Computed values

| Compound | Space group | Case | Method | Remark | Result |
|---|---|---|---|---|---|
| Hf2Ru3Ni | R-3m, rhombohedral | - | DFT-PBEsol | without LO-TO splitting | highest phonon wavenumber at q = 0 (without LO–TO splitting) 322 1/cm |
| Cs2ZnGeTe4 | I-42m, tetragonal | - | WC | - | calculated electronic band gap 0.73 eV |
| CaYSeS | R3m, rhombohedral | - | WC | - | density of states within about 0.2 eV of the Fermi energy 0.358 states/eV per atom; ⟨vF⟩ 6.122 10⁵ m/s |
| Tl4Au4Se2TeS | Imm2, orthorhombic | - | DFT-r2SCAN | - | formation enthalpy -0.28 eV per atom |
| ZnAlAsSe | R3m, rhombohedral | (0001) in-plane biaxial strain of -1.5%, no out-of-plane cell relaxation | GW (G0W0 from r2SCAN) | - | calculated electronic band gap 2.80 eV |
| In7As2Sb5 | R3m | +1.5% uniaxial strain along [11-20], other dimensions held | DFT-PBEsol | - | ⟨dNN⟩ 2.750 Å; minimum distance from Sb to its nearest neighbors 2.806 Å; largest Sb–ligand distance in the first coordination shell 2.843 Å |
| Ta2NbPt | Fm-3m | - | rMS-RPBEl | - | formation enthalpy -0.32 eV per atom |
| VTaGe4 | C2/m | - | HSE12s | - | density of states within about 0.2 eV of the Fermi energy 0.290 states/eV per atom |
| Zr3MoRu2 | P4/mmm, tetragonal | - | DFT-PBEsol | - | elastic stiffness c33 322.9 GPa; elastic stiffness c44 63.52 GPa; Poisson's ratio νH in the Hill approximation 0.325; speed of sound (longitudinal, polycrystalline) 5.575 km/s; vt (polycrystal) 2.837 km/s; Debye temperature from elastic wave velocities 366.3 K |
| CsNa2SbSeS3 | Cm | - | DFT-r2SCAN | - | cell volume per atom 30.9 A^3/atom |
| Ta2Pb | I4/mmm | -2.4% biaxial strain in the (110) plane | DFT-HSE06 | - | cell volume per atom 19.0 A^3/atom |
| GaAl2B2Sb5 | R3m, rhombohedral | - | PET-OMat-S (machine-learned potential) | - | elastic stiffness c44 30.12 GPa; Poisson's ratio νH in the Hill approximation 0.259; estimated Vickers hardness (empirical correlation) 5.044 GPa; speed of sound (longitudinal, polycrystalline) 4.552 km/s; vt (polycrystal) 2.596 km/s; Debye temperature from elastic wave velocities 292.7 K |